Simulation summary

With rev-vdW-DF2, we obtain for the transition state for diffusion of P into the Mo/Si-terminated tetragonal MoSi2(110) surface (1.9 P atoms/nm², between its most stable site on the surface and that 2.15 to 4.3 Å deep) (remark: the saddle leads to a state with a displaced host atom) a wavenumber ν̃ of the lower of two localised P modes across the path in a static lattice of 332 cm⁻¹ and a P vibrational frequency (higher of two transverse modes, frozen lattice) of 498 cm⁻¹.
Calculations on atomic P on the TiN(100) surface (most favorable site, 1.4 P atoms nm⁻²) with rev-vdW-DF2 yield a frequency ν of the softest of the three localized P modes with the host held fixed of 122 cm⁻¹, a P vib. freq. (fixed host, 2nd highest of 3 modes) of 123 cm⁻¹ and a highest of the three vibrational frequencies of P (host atoms fixed) of 421 cm⁻¹.
With rev-vdW-DF2, we obtain for P adsorbed on Al/Ru-terminated RuAl(110) (most favorable site, 1.3 P atoms nm⁻²) a frequency ν of the softest of the three localized P modes with the host held fixed of 104 cm⁻¹, a P vib. freq. (fixed host, 2nd highest of 3 modes) of 313 cm⁻¹ and a highest of the three vibrational frequencies of P (host atoms fixed) of 360 cm⁻¹.